Calculated properties

Formula & Symmetry & Case & Method & Remark & Result \\
\hline
otherwise uncovered (110) surface of GaAs & - & reaction C2H5* + H* → C2H6(g) (recombinative desorption) at two top atoms that face each other across a trough (Ga-C2H5 and As-H), 1.35 nm² cell & r2SCAN+rVV10 & - & Bader charge of the reacting Ga atom at the transition state 0.82 e; Bader charge of the reacting As atom at the transition state -0.62 e; Bader charge of the reacting H atom at the transition state 0.13 e; Bader charge of the reacting C atom at the transition state -0.42 e \\
bulk CuBr & F-43m & etch reaction CuBr(s) + 2 CO(g) → CuBr(CO)2(g) & rev-vdW-DF2//r2SCAN+rVV10 & only r2SCAN+rVV10 has a lab check's verdict & overall reaction energy per atom removed -0.31 eV \\
splitting of an AlI adsorbate into aluminum and iodine adatoms on the NiAl(100) face terminated by its aluminum layer & - & - & RPBE//rev-vdW-DF2 & - & activation barrier from the adsorbed reactant 0.56 eV; energy of the transition state relative to the gas-phase reactant -1.99 eV \\
freestanding (001)-oriented Hf$_{0.5}$Zr$_{0.5}$O$_2$ thin film 6 cation layers thick, cut from the ferroelectric orthorhombic Pca2_1 phase & - & polar axis c, Hf and Zr in alternate planes, 1×2 cell, with 2 × (OH⁻ added on the positive face and H⁺ added on the negative face), doped with 1 Ce for Hf per 53 Å² cell, dopants in the middle layers & r2SCAN+rVV10 & not checked against measurements & solution energy (taking up fluorite CeO2 and giving off monoclinic HfO2) 0.518 eV per Ce \\
alpha-quartz SiO$_2$ & - & K interstitial complexed with an Al substitutional on Si, charge +1, spin 1/2, about C1 symmetry, nucleus: Al with 4 O at 1.68 to 1.79 Å, part of the defect, 1.79 Å from the atom with the most spin & PBEsol on HSE06 geometries & HSE06, which gave the structure, may spread the hole too far & quadrupole coupling eQVzz/h of ²⁷Al 13.0 MHz; net spin on the atom (in its Voronoi cell) -0.008 electrons \\
the reaction MoH2(Cp)* → MoH2* + (Cp)* on Mo/Si-terminated tetragonal MoSi2(110) & - & - & rev-vdW-DF2 & - & Mo-C distance in the transition state (breaking bond) 2.99 Å; magnitude of the transition state's imaginary frequency (rigid slab) 57 cm-1; net Bader charge on the adsorbate in the transition state -1.04 e; zero-point correction to the forward barrier -0.07 eV \\
one Rh adatom at the triangular-microfaceted B step of the Pd(111) surface & - & - & transition-state theory on PBEsol & the same calculation in r2SCAN+rVV10 missed its lab check on barriers; the adatom is metastable, as it's lower once it enters or rearranges the surface & rate per path of hopping on the terrace (25 °C) 5.8e+10 s⁻¹ \\
InGaZnO4 & P2/m & Li on Zn's site next to interstitial F, Ga and Zn ordered in rows, charge +1, spin 3/2, about C1 symmetry, nucleus: O with 1 Ga at 1.89 Å and 2 Zn at 2.00 to 2.02 Å, 5.77 Å from the atom with the most spin & HSE06 & - & net p spin on the atom (in its PAW sphere) 0.410 electrons \\
gaseous C15H30N3S6Sb (SMILES CCN(CC)C(=S)[S][Sb]([S]C(=S)N(CC)CC)[S]C(=S)N(CC)CC) & - & from the crystal with space group P21/c, 4 formula units per primitive cell, an ordered model of a disordered crystal & rev-vdW-DF2 & - & lowest harmonic wavenumber 11 cm-1 \\
the gas-phase protolysis In(CH3)3 + HBr → In(CH3)2Br + CH4 & - & - & transition-state theory with Eckart tunneling on PW6B95-D3(BJ)//ωB97X-D3(BJ) & the same calculation in ωB97M-V missed its lab check on rates & log10 of the rate constant in cm³ molecule⁻¹ s⁻¹ (100 °C, high-pressure limit) -14.1; log10 of the rate constant in cm³ molecule⁻¹ s⁻¹ (200 °C, high-pressure limit) -13.9; log10 of the rate constant in cm³ molecule⁻¹ s⁻¹ (300 °C, high-pressure limit) -13.8; log10 of the rate constant in cm³ molecule⁻¹ s⁻¹ (400 °C, high-pressure limit) -13.6 \\
one excess Sn atom in hydrogenated a-SiCN at 21 at.% H & - & charge +1, Fermi level at mid-gap, mean over cells' lowest sites & r2SCAN+rVV10 on r2SCAN geometries & not checked against measurements; the glass is a bond-switching model; the guest binds to a flaw of the glass in some cells; the glass settled further in some cells; charge or spin leaves the guest in some cells & solution energy (against bulk Sn) 2.21 eV; solution energy (against a free Sn atom) -1.18 eV \\
gas-phase protolysis Ru(acac)2(CO)2 + N2H4 → Ru(NH2NH)(acac)(CO)2 + Hacac & - & Hacac: acetylacetone (enol), acac: acetylacetonate & ωB97X-D3(BJ) & - & Ru-O distance (reacting bond in the first reactant) 2.05 Å; Ru-O Mayer bond order (reacting bond in the first reactant) 0.96; Hirshfeld charge on the Ru in the first reactant 0.45 e; H-N distance (reacting bond in the second reactant) 1.02 Å; H-N Mayer bond order (reacting bond in the second reactant) 0.99 \\
rock-salt PbSe & Fm-3m & interstitial K & DD-RSH-CAM & the guest may have taken a host atom's site & distance from the K atom to its nearest neighbour, Se (charge +1) 3.05 Å \\
SiC & P63mc & interstitial N at the C core of the basal 90° Shockley partial, 4H polytype, Burgers vector 1/3⟨1-100⟩, line along ⟨11-20⟩, glide plane (0001), core structure: glide set, with the double-period reconstruction, one defect per 12.3 Å of line & HSE06 on r2SCAN geometries & not checked against measurements & most stable charge state (at the core, Fermi level at mid-gap) 0.00 e; most stable charge state (in the bulk, Fermi level at mid-gap) 0.00 e; transition level above the bulk valence band (+1/0, at the core) 1.38 eV; transition level above the bulk valence band (0/-1, at the core) 2.42 eV; transition level above the bulk valence band (+3/+1, in the bulk) 0.67 eV; transition level above the bulk valence band (+1/0, in the bulk) 0.96 eV \\
α-GaN & - & F substitutional on N, charge +2 & r2SCAN + T-matrix & not checked against measurements; the defect's scattering is probably a little low; a charged defect's resonance can depend on the cell's size & lowest resonant phonon-scattering frequency (sharp or broad, from the scattering phase shifts) 3.3 THz \\
the reaction IrCp(CO)2* → Ir(CO)2* + (Cp)* on Ir(111) precovered with 5.6 NH per nm² & - & 1.61 nm² cell & harmonic transition-state theory on r2SCAN+rVV10//rev-vdW-DF2 & the same calculation in rev-vdW-DF2 missed its lab check on clean surfaces' barriers; the layer has a lower arrangement that the search missed; the barrier may be too high, as the path starts above the reactants' lowest state; counts from the reactant's rearranged layer; the top may be too high, as its layer is in a higher form than the reactant's; the search may have missed a lower arrangement of the layer; no saddle was found on the path; may be too fast, as any rise to the separated fragments isn't counted & log10 of the reaction probability per collision from the gas (300 °C, if the layer doesn't block it) -3.9 \\
α-AlF$_3$ & R-3c, No. 167 & C substitutional on F & DD-RSH-CAM & - & highest stable charge 5 e \\
amorphous phase of In-Ga-Zn-O with 2:3:1 cation stoichiometry & - & O atom (bonded to 2 Ga and 1 Zn at 1.85 to 2.11 Å), defect-free, quenched sample 3 & LAK on r2SCAN geometries & such values missed their lab check; a learned potential made the glass & quadrupole coupling C_Q of ¹⁷O 4.88 MHz \\
B- and P-doped silica glass with B:P:Si = 3:2:14 (simulated as Si$_{28}$B$_6$P$_4$O$_{75}$) & - & reaction P-O + HBr → P-Br + H-O of one molecule with one P-O bond, at one 1.58 Å bond picked for a low transition state and for a low product, with the attacked P bonded to 4 O, and the leaving O to 1 P and 1 Si at an angle of 137° to the bond & PBE0-D3(BJ) on r2SCAN+rVV10 geometries & not checked against measurements; the glass is a bond-switching model & energy of the molecule beside the bond before it reacts (relative to the free gas and the empty glass) -0.53 eV \\
amorphous Ga-Zn oxide (Ga:Zn = 1:5) & - & Zn atom (bonded to 4 O at 1.92 to 2.26 Å), defect-free, quenched sample 6 & r2SCAN with semicore states & such values missed their lab check; a learned potential made the glass & quadrupole coupling C_Q of ⁶⁷Zn 33.9 MHz \\
the reaction acac* → CH3CCHC(CH3)O* + O* on Al-terminated Ni2Al3(10-11) & - & acac: acetylacetonate & harmonic transition-state theory on optB88-vdW//rev-vdW-DF2 & the same calculation in rev-vdW-DF2 missed its lab check on barriers & log10 of the forward rate constant in s⁻¹ (200 °C) 11.3; log10 of the forward rate constant in s⁻¹ (300 °C) 11.5; log10 of the forward rate constant in s⁻¹ (400 °C) 11.6; log10 of the backward rate constant in s⁻¹ (300 °C, per site at unit coverages) -0.2 \\
orthorhombic Ni$_2$Si & Pnma, No. 62 & vacancy-mediated migration of Co, on Ni's site, paired with a vacancy of Ni, axes b < a < c, rich limits set by the pure elements or spontaneous vacancies, ignoring other compounds & r2SCAN & this method missed its lab check; diffusion in real samples may be far faster & activation energy of diffusion with equilibrium vacancies (Ni-rich) 2.42 eV; activation energy of diffusion with equilibrium vacancies (Si-rich) 1.63 eV \\
amorphous phase of In-Ga-Zn-O with 4:2:3 cation stoichiometry & - & In atom (bonded to 6 O; to 5 O without the defect; 2.79 Å from the defect) at interstitial H (charge -1; as a hydroxyl; nearest metals Zn at 2.4 Å, In at 2.7 Å, In at 2.8 Å, In at 2.8 Å and Ga at 3.4 Å) & r2SCAN & not checked against measurements; a learned potential made the glass; it may ionize in a larger cell; metals trap two of the electrons, and in HSE06 such forms are almost never as stable as charge +1; includes a lasting rearrangement of the glass; without the cell's charged background, about 0.2 eV higher per unit of positive charge; with the core hole its sign may differ & initial-state In 1s binding-energy shift (relative to its element's mean in the defect-free film) 0.28 eV; initial-state In 1s binding-energy shift (relative to the same atom without the defect) 0.10 eV \\
Si vacancy with added H near the interface of Si$_3$N$_4$ on Si(001) & - & 1.2 Å into the Si from interface 1 & HISS & one site in one model; a metastable level in HSE06; the passivant doesn't stay bonded at the defect; includes a wider rearrangement of the stack; its rebonding leaves an atom further out short of a bond; its depth differs with its charge; the same calculation in HSE06 missed its lab check & transition level above valence band of Si (+1/0) 0.37 eV \\